Simulation summary

clean TiN(100) surface, reaction [C4H9N]H* + Ru(EtCp)2 → [C4H9N]Ru(EtCp)* + EtCpH (Ru(EtCp)2 = bis(ethylcyclopentadienyl)ruthenium) at a full inhibitor layer of butylamine (bound by BuNH2 → C4H10N* + ½ H2; 5.6 per nm²), supercell area 1.78 nm², p_gas = 10 Pa; transition-state theory on r2SCAN+rVV10 (remark: not checked against measurements; a structure isn't fully relaxed; from a constrained structure, not a true saddle; its electronic state is in doubt; with estimated vibrations); log10(A / s⁻¹) for the reaction from the adsorbed state at 250 °C: 13.5; log10 of the first-order rate constant for reaction of the adsorbed species, in s⁻¹, at 250 °C: -54.9
clean (0001) facet of Ru, reaction Ru(dmbd)(CO)3 → Ru(dmbd)(CO)2* + CO* (Ru(dmbd)(CO)3 = tricarbonyl(2,3-dimethylbutadiene)ruthenium) at a full inhibitor layer of butanethiol (bound by BuSH → C4H9S* + ½ H2; 5.7 per nm²), less one molecule per cell,, supercell area 1.57 nm², p_gas = 10 Pa; transition-state theory on r2SCAN+rVV10 (remark: not checked against measurements; from a constrained structure, not a true saddle; the top may be a constrained point on the way into the layer; with estimated vibrations); log10(A / s⁻¹) for the reaction from the adsorbed state at 250 °C: 11.7
a-HfO2 with an OH site density of 6.7 sites/nm², reaction O-[C3H9Si]* + HfCp2Me2 → O-Hf(C5H5)2Me* + [C3H9Si]Me (HfCp2Me2 = bis(cyclopentadienyl)dimethylhafnium) at a full inhibitor layer of (dimethylamino)trimethylsilane (bound by SiMe3(NMe2) + H* → SiC3H9* + C2H7N; 2.5 per nm²), supercell area 1.19 nm², p_gas = 10 Pa; transition-state theory on r2SCAN+rVV10 (remark: not checked against measurements; from a constrained structure, not a true saddle; one patch of a glass that a learned potential made; with estimated vibrations); log10(A / s⁻¹) for the reaction from the adsorbed state at 250 °C: 11.3; log10 of the first-order rate constant for reaction of the adsorbed species, in s⁻¹, at 250 °C: -25.6
bare Mo(110), reaction [C4H7O]* + Ru(EtCp)2 → EtCp* + [C4H7O]Ru(EtCp)* (Ru(EtCp)2 = bis(ethylcyclopentadienyl)ruthenium) at a full inhibitor layer of butanal (bound by butanal → C4H7O* + ½ H2; 5.9 per nm²), 1.54 nm² cell, gas at 10 Pa; transition-state theory on r2SCAN+rVV10 (remark: not checked against measurements; from a constrained structure, not a true saddle; with estimated vibrations); log10(A / s⁻¹) for the reaction from the adsorbed state at 250 °C: 12.9; log10 of the first-order rate constant for reaction of the adsorbed species, in s⁻¹, at 250 °C: -67.2
amorphous Si3N4 with 4.3 NH2 and 4.3 NH per nm², reaction N-H* + Ru(chd)(CO)3 → N-Ru(CO)3(chd·H)* (Ru(chd)(CO)3 = tricarbonyl(1,3-cyclohexadiene)ruthenium), 1.16 nm² cell, gas at 10 Pa; transition-state theory on r2SCAN+rVV10 (remark: this method missed its lab check on sticking probabilities; a lower path may exist; its edge-sharing tetrahedra may be unusually reactive; one patch of a glass that a learned potential made; the slab has a lower form; with estimated vibrations); log10(A / s⁻¹) for the reaction from the adsorbed state at 250 °C: 13.2; log10 of the first-order rate constant for reaction of the adsorbed species, in s⁻¹, at 250 °C: -8.7
a-SiO2 with an OH site density of 4.1 sites/nm², reaction O-[C4H12NSi]* + MoOCl4 → O-MoCl4(O[C4H12NSi])* at a full inhibitor layer of bis(dimethylamino)dimethylsilane (bound by SiMe2(NMe2)2 + H* → SiC4H12N* + C2H7N; 2.1 per nm²), supercell area 1.45 nm², p_gas = 10 Pa; transition-state theory on r2SCAN+rVV10 (remark: not checked against measurements; one patch of a glass that a learned potential made; the adsorbed precursor is ionized, so this holds only at about one per cell; the slab has a lower form; with estimated vibrations); log10(A / s⁻¹) for the reaction from the adsorbed state at 400 °C: 11.8; log10 of the first-order rate constant for reaction of the adsorbed species, in s⁻¹, at 400 °C: -3.1
clean (111) facet of Cu, reaction Hf(OtBu)4 → Hf(OtBu)3* + OtBu* (Hf(OtBu)4 = tetrakis(tert-butoxo)hafnium) at a full inhibitor layer of 3-hexyne (bound by hexyne → C6H9* + ½ H2; 2.7 per nm²), supercell area 1.48 nm², p_gas = 10 Pa; transition-state theory on r2SCAN+rVV10 (remark: not checked against measurements; a higher saddle may lie on the way; an unconfirmed saddle; with estimated vibrations); log10(A / s⁻¹) for the reaction from the adsorbed state at 250 °C: 12.7; log10 of the first-order rate constant for reaction of the adsorbed species, in s⁻¹, at 250 °C: -23.3
a-TiO2 with an OH site density of 4.1 sites/nm², reaction [C5H7O2]* + Ru(tmm)(CO)3 → [C5H7O2]Ru(tmm)(CO)2* + CO (Ru(tmm)(CO)3 = tricarbonyl(trimethylenemethane)ruthenium) at a full inhibitor layer of acetylacetone (enol) (bound by Hacac + OH* → C5H7O2* + H2O; 2.0 per nm²), less one molecule per cell,, supercell area 1.46 nm², p_gas = 10 Pa; transition-state theory on r2SCAN+rVV10 (remark: not checked against measurements; an unconfirmed saddle; one patch of a glass that a learned potential made; with estimated vibrations); log10(A / s⁻¹) for the reaction from the adsorbed state at 250 °C: 12.7; log10 of the first-order rate constant for reaction of the adsorbed species, in s⁻¹, at 250 °C: -7.0